Computed values

crystal; system; functional; Si-Ge distance (bond to the leaving group) [Å]; magnitude of the imaginary frequency [cm-1]
second transition state (TS2) of Si–Ge bond oxidation by the ClO⁻ anion in water, SiH(OH)₂–GeH₃ SiGe model cluster; "3 further explicit waters, etchant at 1 mol/L, multistep oxidation; at this point: Ge-O forms, Si-Ge breaks and O-Cl breaks"; B3LYP-D4/C-PCM; 2.488; 259
second transition state for Si–Ge bond cleavage by aqueous F⁻ in the SiGe cluster model Si(OH)₃-Ge(SiH₃)₃; "3 further explicit waters, etchant at 1 mol/L, associative path; at this point: Si-Ge breaks"; B3LYP-D4/C-PCM; 2.826; 64
TS2 of the aqueous Si(OH)F₂-GeH₃ + H2O reaction (Si–Ge cleavage, cluster model of SiGe); "3 further explicit waters, in pure water, associative path; at this point: Si-Ge breaks"; B3LYP-D4/C-PCM; 3.332; 82